Task: estimate the RPBE result for Si diffusion along the Σ19 (116)[1-10] symmetric tilt grain boundary in bcc W (remark: the same calculation in r2SCAN missed its lab check; may depend on the cell's width).
Answer: migration barrier of the Si interstitial or interstitialcy (along [33-1]) 4.33 eV